{"formula": "H at the Σ5 (001) twist grain boundary in fcc Ir", "case": "one solute atom per 0.74 nm²", "xc": "PBEsol", "remark": "the same calculation in r2SCAN missed its lab check", "solute trapping energy at the most stable trap site relative to an interstitial site in bulk Ir, negative if trapped [eV]": -0.63}
{"formula": "carbon at the coincidence-lattice interface between Ir(111) and the N-terminated (000-1) face of wurtzite-structure AlN", "case": "most stable interstitial site, one solute atom per 0.77 nm², matched at 4:3 surface cells, rotated by 30°, AlN strained by 1% and 1%", "xc": "r2SCAN", "remark": "not checked against measurements; an idealized interface, with no sites tried inside the AlN", "impurity segregation energy, bulk Ir interstitial site as zero (negative = exothermic segregation) [eV]": -1.71}
{"formula": "interfacial C in the Ir(111)/N-TiN(111) coincidence interface (N-terminated TiN)", "case": "substituting for Ir 0.2 Å from the interface plane, one solute atom per 1.02 nm², matched at 16:13 surface cells, rotated by 13.9°, TiN strained by 0.8% and 0.8%", "xc": "r2SCAN", "remark": "not checked against measurements; an idealized interface, with no sites tried inside the TiN; the solute relaxes over 1 Å off that site", "impurity segregation energy, bulk Ir interstitial site as zero (negative = exothermic segregation) [eV]": -1.41}
{"formula": "interfacial B in the Ir(111)/bcc-Ta(110) coincidence-lattice supercell", "case": "one solute atom per 0.77 nm², matched at 6:5 surface cells, rotated by 19.5°, Ta strained by 0.8% and -1.3%", "xc": "RPBE", "remark": "not checked against measurements; an idealized interface, with no sites tried inside the Ta", "solute trapping energy at the most stable trap site relative to an interstitial site in bulk Ir, negative if trapped [eV]": -0.56}
{"formula": "C at the Ir/SiO2 coincidence phase boundary, (111) plane of Ir against the O-terminated (0001) plane of α-quartz SiO2", "case": "substituting on the most compressed Ir site, one solute atom per 0.83 nm², matched at 13:4 surface cells, rotated by 13.9°, SiO2 strained by -0.4% and -0.4%", "xc": "r2SCAN", "remark": "not checked against measurements; an idealized interface, with no sites tried inside the SiO2; the partner has distorted; a lower, rearranged form isn't counted; the solute relaxes over 1 Å off that site", "impurity segregation energy, bulk Ir interstitial site as zero (negative = exothermic segregation) [eV]": -1.03}
{"formula": "Ir(111)/Ru(0001) (coherent interface, interfacial solute: N)", "case": "one solute atom per 0.77 nm², matched at 1:1 surface cells, rotated by 0°, Ru strained by 0.5% and 0.5%", "xc": "r2SCAN", "remark": "not checked against measurements; an idealized interface, with no sites tried inside the Ru", "solute trapping energy at the most stable trap site relative to an interstitial site in bulk Ir, negative if trapped [eV]": -0.74}
{"formula": "B at the coincidence interface of Ir(111) with Si-terminated 3C-SiC(111)", "case": "one solute atom per 0.77 nm², matched at 4:3 surface cells, rotated by 30°, SiC strained by 1.9% and 1.9%", "xc": "PBEsol", "remark": "not checked against measurements; an idealized interface, with no sites tried inside the SiC", "solute trapping energy at the most stable trap site relative to an interstitial site in bulk Ir, negative if trapped [eV]": -1.29}
{"formula": "B at the CSL interface of Ir(111) with two graphene layers", "case": "one solute atom per 0.83 nm², matched at 13:16 surface cells, rotated by 13.9°, graphene strained by -0.5% and -0.5%", "xc": "RPBE+D4", "remark": "not checked against measurements; an idealized interface, with no sites tried inside the graphene", "solute trapping energy at the most stable trap site relative to an interstitial site in bulk Ir, negative if trapped [eV]": -1.23}